Computed values

Hf2PdH2 (I4/mmm), neutral H vacancy, 25-atom cell, from the pure elements by PET-MAD-S 1.6 (machine-learned potential) => defect formation enthalpy ΔHf 0.54 eV
TiTaRu6 (P4/mmm, no. 123), neutral Ta monovacancy, pure-element reservoirs, 32-atom supercell by DFT-r2SCAN => defect formation enthalpy ΔHf 3.70 eV
Hf8Al2C3N3 (P-3m1, no. 164), neutral Hf monovacancy (next to 3 C), pure-element reservoirs, 48-atom supercell by DFT-PBEsol => defect formation enthalpy ΔHf 5.64 eV
Sc6NbO12 (R-3, no. 148), neutral Nb on the Sc site, pure-element reservoirs, 38-atom supercell by DFT-PBEsol => defect formation enthalpy ΔHf -2.80 eV
Pt7Ag5 (P2/m, no. 10), neutral Pt monovacancy (next to 7 Ag and 5 Pt), Pt-rich limit, 24-atom supercell by r2SCAN+SOC (remark: doubtful: it includes the strain energy of another functional's geometry) => defect formation enthalpy ΔHf 0.86 eV
Tl2MnCl2Br4 (I4/mmm), neutral Cl interstitial, 36-atom cell, from the pure elements by r2SCAN+rVV10 (remark: doubtful: the cell's symmetry or starting geometry may have kept it from a lower structure) => defect formation enthalpy ΔHf 1.71 eV
CdHg3Se3Te (R3m, no. 160), neutral Cd monovacancy, pure-element reservoirs, 32-atom supercell by DFT-PBEsol (remark: doubtful) => defect formation enthalpy ΔHf 2.23 eV
In5Ga3Se5S3 (P3m1, no. 156), neutral S on the Ga site (site 3 of 3), pure-element reservoirs, 48-atom supercell by SevenNet-0+D3(BJ) (machine-learned potential) => defect formation enthalpy ΔHf 1.81 eV